HSE12s predicts that the (110) surface of MnSn4Te5 (space group I4) (20.7 Å film) (remark: not the ground state) has a net magnetic moment μ of 0.50 Bohr magnetons per atom. r²SCAN predicts that a neutral vacancy on the Ir sublattice (V_Ir) (13-fold site) in Ti2Ir6B (space group P4/mmm, tetragonal) (36-atom cell) has a density of states within about 0.4 eV of the Fermi energy of 0.383 states/eV per atom. N12 predicts that Cl substituting for S in MgHgS2 (space group I-42d) (1 in 16) (remark: doubtful: it includes the strain energy of another functional's geometry) has a substitution energy E_sub of 0.09 eV. r²SCAN predicts that the BaAuSn3 (1 0 0) surface (space group I4mm, tetragonal) (5.0 Å film) has a γ_surf of 0.49 J m-2. WC predicts that the TiW2AgAl5 (0 1 0) surface (space group Fmm2, orthorhombic) (13.5 Å film) has an E_vac − EF of 4.32 eV. GGA-PBEsol gives MgCd2Sc6In3 (space group C2/m, monoclinic) a density of states within about 0.4 eV of the Fermi energy of 0.794 states/eV per atom, a Voigt–Reuss–Hill shear modulus of 33.56 GPa, a Young's modulus (Voigt–Reuss–Hill average) of 87.21 GPa, a maximum phonon frequency at Γ (simulation cell) of 291.9 cm-1, a VRH Poisson's ratio of 0.299 and a longitudinal sound velocity vl (polycrystalline) of 4.594 km s⁻¹. HSE gives IrBiSe (space group P2_13, cubic) a formation energy from the elements of -0.41 eV atom⁻¹. TASK predicts that the TiTaNbRu3 (1 1 0) surface (space group P4mm, tetragonal) (8.6 Å film) (remark: doubtful) has a density of states within about 0.2 eV of the Fermi energy of 0.774 states/eV per atom. HSE predicts that the (010) surface of WP2 (space group C2/m) (4.7 Å film) (remark: doubtful: it includes the strain energy of another functional's geometry) has a γ_surf of 2.10 J m-2. r²SCAN gives In2CrMnO6 (space group P1, triclinic) a lattice parameter along the a axis of 5.176 angstrom, a unit cell dimension b of 5.298 angstrom and a lattice constant c of 5.428 angstrom. HSE06+D3(BJ) gives Ga3BiSb2Se6Te3 (space group P31m, trigonal) a calculated E_gap of 0.00 eV. HSE gives the (101) surface of Ta4Nb5Rh (space group P4/mmm) (9.6 Å film) a density of states within about 0.2 eV of the Fermi energy of 0.677 states/eV per atom.